First-principles data

tetragonal Pb5S2Se3 [I4/mmm], (100) facet, 6.4 Å film; DFT-PBE (remark: doubtful: it includes the strain energy of another functional's geometry); surface energy 0.51 J/m²
orthorhombic Nb3Zr [Cmmm], (100) facet, 11.5 Å film; DFT-PBEsol; surface energy 2.19 J/m²
tetragonal CuLaSb2 [P4/nmm], (100) facet, 6.6 Å film; PET-OMAD-S (machine-learned potential); surface energy 0.76 J/m²
Li3PS2Se2 [Fmm2], (110) surface, 14.4 Å film; DFT-PBE; surface energy 0.30 J/m²
rhombohedral Ti2CO [R-3m], (11-20) facet, 6.0 Å film; RPBE (remark: doubtful: it includes the strain energy of another functional's geometry); surface energy 2.59 J/m²
rhombohedral Bi, (10-11) facet, 11.3 Å film; PET-OMAD-S (machine-learned potential); surface energy 0.31 J/m² [experimental value: Bi (phase not stated): mean surface energy 0.5 J/m² (513 K)]
trigonal MgCdSSe [P3m1], (11-20) facet, 8.3 Å film; DFT-PBE (remark: doubtful: it includes the strain energy of another functional's geometry); surface energy 0.41 J/m²
hexagonal AlAg [P-6m2], (11-20) facet, 8.9 Å film; DFT-PBE; surface energy 0.86 J/m²
orthorhombic Zn2SiO4 [Pbam], (010) facet, 9.4 Å film; DFT-PBE (remark: doubtful: it includes the strain energy of another functional's geometry); surface energy 0.94 J/m²
W [Im-3m], (111) surface, 7.4 Å film; DFT (LDA); surface energy 4.15 J/m² [experimental value: W (Im-3m): mean surface energy 2.8 J/m² (crystal-vapor)]
α-NaS, (10-10) facet, 17.6 Å film; PET-OMAD-S (machine-learned potential); surface energy 0.47 J/m²
tetragonal Pd2LaGe2 [I4/mmm], (100) facet, 6.6 Å film; PBEsol+SOC (remark: doubtful: it includes the strain energy of another functional's geometry); surface energy 1.37 J/m²
PbSnSeTe [R3m], (11-20) surface, 4.4 Å film; DFT-PBEsol; surface energy 0.26 J/m²
NiAs-type NiBi [P63/mmc], (10-10) surface, 10.9 Å film; DFT-PBE; surface energy 0.67 J/m²
Heusler SnMnNi2 [Fm-3m], (110) facet, 4.2 Å film; DFT (LDA) (remark: doubtful: it includes the strain energy of another functional's geometry); surface energy 1.64 J/m²
tetragonal Pd2LaSb2 [P4/nmm], (100) facet, 9.2 Å film; DFT-PBE (remark: doubtful: it includes the strain energy of another functional's geometry); surface energy 0.61 J/m²